r2SCAN+rVV10 run on ordered GaAs0.25P0.75 (100) (Amm2) finished: surface energy γ = 0.99 J/m^2